| Crystal | Symmetry | System | Theory | Remark | Defect formation energy [eV] |
|---|---|---|---|---|---|
| Te6TiZr2 | - | neutral V_Te (next to 2 Ti and 1 Zr) in a sheet, 27-atom cell, from the pure elements | r2SCAN+SOC | doubtful: it includes the strain energy of another functional's geometry | 2.0 |
| orthorhombic Cd6Se5Te | #25 | neutral O_i, 24-atom cell, from the pure elements | GGA-PBEsol | - | -0.1 |
| tetragonal IrRu2Sc3 | #123 | neutral Ru_Sc (next to 4 Ir and 4 Ru), 24-atom cell, from the pure elements | TM | doubtful: it includes the strain energy of another functional's geometry | 2.2 |
| cubic MnPd7 | #225 | neutral V_Mn, 32-atom cell, Pd-rich | GGA-PBEsol | not the ground state | 1.1 |
| orthorhombic AlGa2Mn3 | #65 | neutral V_Mn (next to 4 Al, 4 Ga and 4 Mn), 36-atom cell, from the pure elements | r²SCAN | - | 1.1 |
| trigonal AsBi2Hf4P | #164 | neutral P_i, 32-atom cell, from the pure elements | HSE | doubtful: it includes the strain energy of another functional's geometry | 2.8 |
| Fe2P-type FeMnP | - | neutral P_Fe, 27-atom cell, from the pure elements | HSE | doubtful: it includes the strain energy of another functional's geometry | 3.6 |
| tetragonal BiCaIn2 | #123 | neutral V_Ca, 32-atom cell, from the pure elements | HSE | doubtful: it includes the strain energy of another functional's geometry | 2.0 |
| tetragonal Ca2Ga7Ge | #115 | neutral Ga_i, 30-atom cell, from the pure elements | r²SCAN | - | 2.2 |
| tetragonal AlHf2Nb | #123 | neutral Nb_Hf, 32-atom cell, from the pure elements | HSE | doubtful: it includes the strain energy of another functional's geometry | -0.4 |
| rhombohedral MoW | #146 | neutral O_i, 32-atom cell, W-rich | HSE | doubtful: it includes the strain energy of another functional's geometry | 0.3 |
| hexagonal CsI3V | #194 | neutral v_V, 30-atom cell, from the pure elements | r2SCAN+D3(BJ) | not the ground state | 1.5 |
| rhombohedral La8P3SbTe4 | #166 | neutral V_La (next to 2 P, 1 Sb and 3 Te), 32-atom cell, from the pure elements | GGA-PBEsol | - | 3.5 |
| RuPt4NiGe4 | Amm2 | neutral Ge vacancy (next to 1 Ni and 6 Pt), 30-atom cell, from the pure elements | GGA-PBEsol | - | 2.5 |
| monoclinic Ca2PdPt8Sr | #12 | neutral Pd_Pt (7-fold site), 36-atom cell, from the pure elements | GGA-PBEsol | - | 0.3 |
| rhombohedral AlIn3N7Sc3 | #160 | neutral Sc_In (site 2 of 3), 42-atom cell, from the pure elements | GGA-PBEsol | - | -4.6 |